PBE predicts that a two-dimensional structure of Se₃TeW₂ has a direction-averaged hole mass mh (harmonic mean) of 0.439 m₀.
PBEsol+D3 gives BiK₂O₆Sb (R3) (remark: doubtful) a direction-averaged hole mass mh (harmonic mean) of 4.463 m₀.
PBE+D3 predicts that a two-dimensional structure of SSeSn (Cm) (layer count 2) has a direction-averaged hole mass mh (harmonic mean) of 0.366 m₀.
PBEsol gives AlLa₂O₆Sc (R3̄) (remark: doubtful) a direction-averaged hole mass mh (harmonic mean) of 0.993 m₀.
PBE gives AgH₄LiN₂ (Fdd2) a direction-averaged hole mass mh (harmonic mean) of 1.541 m₀.
r²SCAN gives HgS₂Zn (R3m) a direction-averaged hole mass mh (harmonic mean) of 0.261 m₀.
LDA gives BiSbSnTe₄ (R3̄m) a direction-averaged hole mass mh (harmonic mean) of 0.144 m₀.
PBEsol predicts that Pb6Te2SeS3 (C2/m) (remark: doubtful) has a direction-averaged hole mass mh (harmonic mean) of 0.104 m₀.